DFT results

Pt6AsS11 (P2/m, #10)
functional: DFT (r2SCAN)
mass density: 6.78 g/cm3
decomposition energy (negative if stable): 49 meV per atom
cohesive energy: 4.27 eV per atom

InRuFeTa (F-43m, #216)
functional: DFT (r2SCAN)
mass density: 12.11 g/cm3
decomposition energy (negative if stable): 134 meV per atom
cohesive energy: 5.45 eV per atom
density of states at the Fermi energy: 0.69 per eV per atom